{"compound": "lithium niobate", "space_group": "P6₃, no. 173", "measured": "LiNbO3 (R3c): Young's modulus 170 GPa; LiNbO3 (trigonal, R3c): shear modulus 66.2 GPa (single crystal, 293 K, Hill average of single-crystal constants, adiabatic, resonance)", "method": "DFT (PBEsol)", "shear modulus (VRH average) [GPa]": 90.56, "Hill-averaged Young's modulus [GPa]": 224.0, "stiffness matrix element C11 [GPa]": 262.4, "stiffness matrix element C12 [GPa]": 97.91, "stiffness matrix element C13 [GPa]": 73.69}